Computed values

- (2×2)-O/Ru(0001) (0.25 ML, hcp hollow), N atom (bonded to N, and to Ru of the surface) of intact adsorbed N2O, surface coverage 0.99 nm⁻²: r²SCAN ΔSCF on r²SCAN+rVV10 geometries (remark: not checked against measurements; at best metastable, as a reacted form is lower) N 1s binding energy shift relative to N bonded to N in gas-phase N₂O, after adding the work function of the adsorbate-free surface -2.78 eV, N 1s XPS shift, initial-state part (ref. N bonded to N in N₂O gas, Φ of adsorbate-free surface added) 1.40 eV, N 1s final-state shift with respect to N bound to N in gas-phase N₂O after addition of the adsorbate-free substrate's work function -4.18 eV
- hydroxylated m-HfO₂(1̄11) slab with 2.3 singly coordinated and 2.3 bridge-bonded OH groups per nm² of surface, N atom (bonded to 2 C) of intact adsorbed 1,2,4-triazole, surface coverage 0.76 nm⁻²: r²SCAN ΔSCF on r²SCAN+rVV10 geometries (remark: not checked against measurements) core-level N 1s binding-energy shift (relative to N bonded to 2 C in gaseous triazole) -0.63 eV, initial-state part of the N 1s shift (relative to N bonded to 2 C in gaseous triazole) 0.56 eV, final-state (screening) part of the N 1s shift (relative to N bonded to 2 C in gaseous triazole) -1.19 eV